Simulation summary

- the aqueous cleavage of the Ge-S bond of Ge(OH)3-SGeH3 (a cluster model of sulfur-passivated germanium) by HF, 3 further explicit waters, etchant at 1 mol/L, associative path: ωB97M-V/SMD//B3LYP-D4 (remark: this method missed its lab check) complexation free energy at 25 °C (reactant complex minus separated reactants) 20.4 kJ/mol, ΔG‡(TS1) vs. separated reactants (Ge–F formation + H transfer, 25 °C) 46.2 kJ/mol, Gibbs free energy of the first intermediate (adduct) relative to the separated reactants at 25 °C 29.3 kJ/mol, ΔG of TS2 vs. separated reactants (H transfer, 25 °C) 70.2 kJ/mol, ΔG of the second intermediate vs. separated reactants (adduct, 25 °C) 54.5 kJ/mol
- H3PO4-assisted hydrolysis of the Si–Si bond in the silicon cluster model SiH(OH)2-SiH3 in aqueous solution, 3 extra explicit H2O, [etchant] = 1 M, direct route, no adduct: PBE0-D3(BJ)/SMD//B3LYP-D4 (remark: this method missed its lab check) complexation free energy at 25 °C (reactant complex minus separated reactants) 14.2 kJ/mol, transition-state free energy relative to infinitely separated reactants at 25 °C (Si–O bond forms as Si–Si bond breaks, with 2 H transfers) 96.7 kJ/mol, G(product complex) − G(separated reactants) at 25 °C -81.6 kJ/mol